Crystal, Symmetry, System, Method, Remark, Surface energy [J/m²]
orthorhombic CaCuP3(011), P2_12_12_1, -, r2SCAN, -, 0.72
tetragonal Au8Ga14K(001), I4/mmm, -, r2SCAN+rVV10, -, 0.69
hexagonal BP3Sr3(11-20), P6_3/m, -, r2SCAN, -, 0.43
Ca2GaAlO5, Ima2, (310) surface, r2SCAN, may be polar, 1.54
triclinic N12Sc7Ti4(21-3), P-1, -, r2SCAN, -, 1.28
macedonite (lead titanate), -, (102)-oriented surface, r2SCAN, -, 0.84
monoclinic Al3Hf2Ir(101), P2_1/m, -, r2SCAN, -, 1.73
monoclinic CuC2H6SeCl(100), P2_1/c, -, r2SCAN+rVV10, -, 0.11
triclinic Cs2GaLuO4(010), P1, -, r2SCAN, -, 0.72
monoclinic F6ORb2W(10-1), Cm, -, r2SCAN+U+rVV10, -, 0.22
tetragonal Li2PtSi(211), P4/mmm, -, PBEsol, -, 0.35
Ag3Cu8AuO6, C2/m, (100) surface, r2SCAN+U, may be polar, 0.73